crystal & symmetry & system & theory & lowest zone-center optical phonon frequency (negative if imaginary) [cm⁻¹] \\
\hline
Pt2CuAl2 & P3m1, trigonal & - & PET-OMat-S (machine-learned potential) & 94.65 \\
ordered Ga0.5Al0.5P & R-3m, rhombohedral & (0001) plane strained biaxially by +1% & GFN1-xTB (tight binding) & 50.85 \\